| compound | symmetry | system | functional | remark | result | lab value |
|---|---|---|---|---|---|---|
| Hf2Sn2S5Se3 | Pm | neutral Se vacancy (site 1 of 3), 24-atom cell, from the pure elements | r²SCAN+D3(BJ) | - | formation energy E_f 1.75 eV | - |
| YCuP (11-20) | P-6m2, hexagonal | 11.7 Å slab | r²SCAN | - | computed energy band gap 0.00 eV | - |
| LaYSbO2 (100) | I4mm, tetragonal | 5.9 Å slab | HSE | - | computed energy band gap 0.00 eV | - |
| Pt6Ga8Si | R-3, rhombohedral | - | PET-MAD-S 1.6 (machine-learned potential) | - | formation energy -0.63 eV per atom | - |
| BaPbCr2O8 | I-4, tetragonal | - | HSE | - | computed energy band gap 3.63 eV | - |
| VO2 | Pbca, orthorhombic | - | HSE12s | - | net magnetization 0.33 μB/atom | - |
| BaSr2Pd | Cmcm, orthorhombic | Na_{Sr}, on 1 of 12 sublattice sites | r²SCAN | - | unit-cell parameter a 4.350 angstrom; b 14.35 angstrom; c 10.58 angstrom; ⟨dNN⟩ (dopant site, 2-fold coordination) 3.362 angstrom; relative change in volume per atom -1.533 % | - |
| ordered Ge0.75Si0.25C | P-6m2, hexagonal | Va_{Si}^{×}, 32-atom simulation cell | r²SCAN+D3(BJ) | - | total magnetization of the cell 0.000 μB; largest single-site spin moment (m_max) 0.000 μB | - |
| Ga7P3As3Sb | Imm2, orthorhombic | - | HISS | - | computed max. energy gap near EF 1.693 eV; computed HOMO-LUMO gap 1.693 eV | - |
| Ta2CSb2 | R-3m, rhombohedral | 2D form, 3 monolayers | r²SCAN+D3(BJ) | doubtful | energy of cleavage 0.42 J/m² | - |
| SiC | R3m, rhombohedral | - | LDA | - | hole effective mass mh* harmonically averaged over directions 0.651 m0 | SiC (phase not stated): hole mass = 1 m_e (mean value) |
| PrCd2 | - | (10-10)-oriented slab, roughly 9 angstroms thick | PBEsol+U+SOC | - | electronic DOS in a window of about ±0.2 eV centered on the Fermi energy 1.129 states/eV per atom; largest single-site spin moment (m_max) 2.050 μB; magnitude of the largest atomic orbital magnetic moment 0.964 μB | - |
| NbVMo3 (010) | Cmcm, orthorhombic | 15.6 Å slab | r²SCAN | - | average nearest-neighbour interatomic distance 2.662 angstrom; slab thickness between the outermost nuclei 14.04 angstrom; shortest interatomic distance d_min 2.589 angstrom | - |
| CuMn2Sn2 | P2/c, monoclinic | Sb_{Sn} (6-fold site), on 1 of 12 sublattice sites | GGA-PBEsol | - | substitutional energy -0.08 eV | - |
| HfPdAgIn (110) | F-43m, cubic | 9.3 Å slab | HSE | - | computed energy band gap 0.00 eV | - |
| chalcopyrite-type ZnSiP2 | - | Rh_{Si}, 12.5% Rh doping | PBEsol+DMFT | - | highest long-lived on-site d-electron moment in the paramagnetic (PM) phase 0.119 μB; max. d-shell μ_inst 1.161 μB | - |
| half-Heusler HfRuSb (110) | - | 8.8 Å slab | r²SCAN | - | electronic DOS in a window of about ±0.2 eV centered on the Fermi energy 0.953 states/eV per atom | - |
| Ti3Sn (110) | Cmcm, orthorhombic | 5.0 Å slab | r²SCAN | - | average nearest-neighbour interatomic distance 2.623 angstrom; slab thickness between the outermost nuclei 3.637 angstrom; shortest interatomic distance d_min 2.542 angstrom | - |
| Mg5IrPt4 | P4/mmm, tetragonal | Va_{Ir}^{×}, 40-atom simulation cell | HSE03 | - | electronic DOS in a window of about ±0.4 eV centered on the Fermi energy 0.252 states/eV per atom | - |
| β-LiPb | Pm-3m, cubic | Ag_{Pb}, on 1 of 16 sublattice sites | r²SCAN | - | unit-cell parameter a 3.515 angstrom; ⟨dNN⟩ (dopant site, 8-fold coordination) 2.957 angstrom; relative change in volume per atom -2.224 % | - |
| post-perovskite NaZnF3 | - | Va_{Na}^{×}, 30-atom simulation cell | r²SCAN+rVV10 | doubtful | total magnetization of the cell 0.333 μB; largest single-site spin moment (m_max) 0.055 μB | - |
| La2PdAs (001) | Cmcm, orthorhombic | 4.4 Å slab | HSEsol | - | electronic DOS in a window of about ±0.2 eV centered on the Fermi energy 0.865 states/eV per atom | - |
| Y3Au7Ga4 | P-1, triclinic | Hg_{Ga} (5-fold site), on 1 of 8 sublattice sites | r²SCAN | - | electronic DOS in a window of about ±0.4 eV centered on the Fermi energy 0.457 states/eV per atom | - |
| CsRb2Au3SbAs | R3m | - | GGA-PBEsol | - | longitudinal wave speed cL in a polycrystal 2.109 km/s; transverse wave speed cT in a polycrystalline solid 1.108 km/s; Debye temperature derived from elastic moduli 116.8 K | - |
| Mg6In2Ga | P-62m | (10-10) surface, 6.9 Å film | LDA | doubtful: it includes the strain energy of another functional's geometry | γ_surf 0.72 J/m² | - |
| RuFeP4 (110) | P2/m, monoclinic | 9.7 Å slab | r²SCAN+rVV10 | - | γ_surf 1.91 J/m² | - |
| TaNbO5 (010) | P21/m, monoclinic | 9.6 Å slab | SCAN | - | conduction band minimum below the vacuum level 4.06 eV | - |
| Al3Ga5As7Sb | Pm | - | GFN1-xTB (tight binding) | - | average volume per atom 23.7 Å^3/atom | - |
| Sr2CaAu (110) | Pnma, orthorhombic | 9.4 Å slab | optB86b-vdW | - | workfunction 2.80 eV | - |
| B2 NiMn | Pm-3m | Ag substituting for Mn, 1 in 16 | r²SCAN+rVV10 | - | electronic DOS in a window of about ±0.4 eV centered on the Fermi energy 0.437 states/eV per atom; spin polarisation of the electronic states near the Fermi level -28.44 %; total magnetization of the cell 71.55 μB; largest single-site spin moment (m_max) 3.852 μB | - |
| Sc2Au4ZnGa (10-10) | R-3m, rhombohedral | 6.6 Å slab | r²SCAN | - | γ_surf 1.13 J/m² | - |
| Ga8As5Sb3 | Pmm2 | Te substituting for As (site 1 of 4), 1 in 10 | SevenNet-0+D3(BJ) (machine-learned potential) | - | substitutional energy 0.17 eV | - |